the product complex of the vapor-phase ligand redistribution Al(C2H5)(CH3)2 + Zn(C2H5)2 → Al(C2H5)2(CH3) + Zn(C2H5)(CH3) (spin singlet) was studied in PW6B95-D3(BJ)//ωB97X-D3(BJ) (remark: not checked against measurements), where its H − H(separated reactants) at 298 K equals -51.6 kJ mol⁻¹. an intermediate of the gas-phase ligand exchange Rh(C2H4)2(acac) + SiH3N(CH3)2 → Rh(N(CH3)2)(C2H4)2 + SiH3OC(CH3)(CHC(CH3)(O)) (singlet, with both the old and the new bonds; acac: acetylacetonate) was studied in r2SCAN-D4//ωB97X-D3(BJ) (remark: not checked against measurements), where its H − H(separated reactants) at 298 K equals 34.0 kJ mol⁻¹. the product complex of the gas-phase protolysis Co(EtCp)2 + HI → Co(EtCp)I + EtCpH (doublet; EtCpH: 1-ethylcyclopentadiene) was studied in r2SCAN-D4//ωB97X-D3(BJ) (remark: not checked against measurements), where its H − H(separated reactants) at 298 K equals -63.7 kJ mol⁻¹. the reactant complex (RC) for ReCl5 + HN(CH3)2 → Re(N(CH3)2)Cl4 + HCl (protolysis, gas phase) (triplet state) was studied in ωB97M-V//ωB97X-D3(BJ) (ωB97X-V for some structures) (remark: not checked against measurements; strong spin-orbit coupling is left out), where its H − H(separated reactants) at 298 K equals -133.1 kJ mol⁻¹. an intermediate of the gas-phase ligand exchange Co(Me-amd)2 + Zn(C2H5)2 → Co(Me-amd)(C2H5) + Zn(Me-amd)(C2H5) (quartet, with both the old and the new bonds; Me-amd: N,N'-dimethylacetamidinate) was studied in PW6B95-D3(BJ)//ωB97X-D3(BJ) (remark: not checked against measurements), where its H − H(separated reactants) at 298 K equals -68.5 kJ mol⁻¹. Within ωB97M-V//ωB97X-D3(BJ), the reactant complex of the gas-phase abstraction Ru(cymene)(tmm) + F → Ru(cyclo[C(CH(CH3)2)CHCHC(CH2)CHCH])(tmm) + HF (doublet; cymene: p-cymene, tmm: trimethylenemethane) (remark: not checked against measurements) is found to have a H − H(separated reactants) at 298 K of -220.0 kJ mol⁻¹. Within r2SCAN-D4//ωB97X-D3(BJ), the initial complex formed between ScBr3 and PH3 in the gas phase before protolytic cleavage to Sc(PH2)Br2 and HBr (spin singlet) (remark: not checked against measurements) is found to have a H − H(separated reactants) at 298 K of -92.5 kJ mol⁻¹. the entrance-channel complex of the gas-phase InF3 + SiH2Cl2 → In(SiHCl2)F2 + HF silylation (spin singlet) was studied in r2SCAN-D4//ωB97X-D3(BJ) (remark: not checked against measurements), where its H − H(separated reactants) at 298 K equals -60.6 kJ mol⁻¹. the product complex of the vapor-phase ligand redistribution Al(C2H5)Cl2 + Zn(C2H5)2 → Al(C2H5)2Cl + Zn(C2H5)Cl (spin singlet) was studied in ωB97M-V//ωB97X-D3(BJ) (remark: not checked against measurements), where its H − H(separated reactants) at 298 K equals -116.9 kJ mol⁻¹. the reactant complex of the gas-phase protolysis Ru(NH2)F4 + NH3 → Ru(NH2)2F3 + HF (doublet) was studied in PW6B95-D3(BJ)//ωB97X-D3(BJ) (remark: not checked against measurements), where its H − H(separated reactants) at 298 K equals -118.7 kJ mol⁻¹. Within PBE0-D3(BJ)//ωB97X-D3(BJ), the reactant complex (RC) of Hf(N(CH3)2)4 + CH3OH → Hf(N(CH3)2)3(CH3O) + HN(CH3)2, a gas-phase protolysis (spin singlet) (remark: not checked against measurements) is found to have a H − H(separated reactants) at 298 K of -39.4 kJ mol⁻¹. Within PW6B95-D3(BJ)//ωB97X-D3(BJ), an intermediate of the gas-phase ligand exchange NbF5 + In(CH3)3 → Nb(CH3)F4 + In(CH3)2F (singlet, with both the old and the new bonds) (remark: not checked against measurements) is found to have a H − H(separated reactants) at 298 K of -59.1 kJ mol⁻¹. Within ωB97M-V//ωB97X-D3(BJ), the product complex of the gas-phase protolysis Sc(MeCp)3 + CH3OH → Sc(CH3O)(MeCp)2 + MeCpH (singlet; MeCpH: 1-methylcyclopentadiene) (remark: not checked against measurements) is found to have a H − H(separated reactants) at 298 K of -94.8 kJ mol⁻¹. Within ωB97M-V//ωB97X-D3(BJ), a gas-phase intermediate on the protolysis route from Pt(OH)F5 + H2O to Pt(OH)2F4 + HF (triplet, whose only reacting bonds are the old Pt-F and the new H-F) (remark: not checked against measurements; strong spin-orbit coupling is left out) is found to have a H − H(separated reactants) at 298 K of 2.7 kJ mol⁻¹. Within PW6B95-D3(BJ)//ωB97X-D3(BJ), an intermediate in the gas-phase ligand-exchange reaction TiHBr3 + BH3 → TiH2Br2 + BH2Br (spin singlet, original and newly formed bonds coexisting) (remark: not checked against measurements) is found to have a H − H(separated reactants) at 298 K of -102.4 kJ mol⁻¹. Within PBE0-D3(BJ)//ωB97X-D3(BJ), the product complex of the gas-phase reaction Zr(N(CH3)2)4 + C6H5OH → Zr(OC6H5)(N(CH3)2)3 + HN(CH3)2 (singlet; second reactant: a molecular model of a phenolic hydroxyl; surface modeled: an oxidised carbon mask, or a resist) (remark: not checked against measurements) is found to have a H − H(separated reactants) at 298 K of -145.2 kJ mol⁻¹. Within PW6B95-D3(BJ)//ωB97X-D3(BJ), the pre-reaction complex of the gas-phase ligand exchange Hf(CH3)2I2 + Al(CH3)3 → Hf(CH3)3I + Al(CH3)2I (spin singlet) (remark: not checked against measurements) is found to have a H − H(separated reactants) at 298 K of -82.9 kJ mol⁻¹. an intermediate in the gas-phase ligand-exchange reaction Mo(CH2CHCH2)4 + BH3 → MoH(CH2CHCH2)3 + BH2CH2CHCH2 (spin singlet, original and newly formed bonds coexisting) was studied in r2SCAN-D4//ωB97X-D3(BJ) (remark: not checked against measurements), where its H − H(separated reactants) at 298 K equals -88.6 kJ mol⁻¹. Within r2SCAN-D4//ωB97X-D3(BJ), the reactant complex of the gas-phase ligand exchange In(CH3)3 + Si(CH3)3(N(CH3)2) → In(N(CH3)2)(CH3)2 + Si(CH3)4 (singlet) (remark: not checked against measurements) is found to have a H − H(separated reactants) at 298 K of -65.9 kJ mol⁻¹. Within PW6B95-D3(BJ)//ωB97X-D3(BJ), the product complex of the vapor-phase ligand redistribution MoBr4 + AlI3 → MoBr3I + AlBrI2 (triplet state) (remark: not checked against measurements) is found to have a H − H(separated reactants) at 298 K of -90.6 kJ mol⁻¹. Within ωB97M-V//ωB97X-D3(BJ), the reactant complex of the gas-phase protolysis RhH2Cl + H2 → RhH3 + HCl (singlet) (remark: not checked against measurements) is found to have a H − H(separated reactants) at 298 K of -97.7 kJ mol⁻¹. Within ωB97M-V//ωB97X-D3(BJ), the product complex of the gas-phase ligand exchange Rh(acac)(cod) + BCl3 → Rh(cod)Cl + BCl2OC(CH3)(CHC(CH3)(O)) (singlet; acac: acetylacetonate, cod: 1,5-cyclooctadiene) (remark: not checked against measurements) is found to have a H − H(separated reactants) at 298 K of -150.2 kJ mol⁻¹. Within r2SCAN-D4//ωB97X-D3(BJ), the product complex of the gas-phase reaction Al(CH3CH(CH3)O)(CH3)2 + Si(NH2)(OSiH3)3 → Al(CH3CH(CH3)O)(CH3)(NH2) + Si(CH3)(OSiH3)3 (singlet; second reactant: a molecular model of an amino group on oxide; surface modeled: silicon oxynitride) (remark: not checked against measurements) is found to have a H − H(separated reactants) at 298 K of -126.5 kJ mol⁻¹. Within ωB97M-V//ωB97X-D3(BJ), an intermediate of the gas-phase oxidative addition Ru(Me-amd)2(CO) + CH4 → RuH(Me-amd)2(CH3)(CO) (singlet, with both the old and the new bonds; Me-amd: N,N'-dimethylacetamidinate) (remark: not checked against measurements) is found to have a H − H(separated reactants) at 298 K of -13.7 kJ mol⁻¹.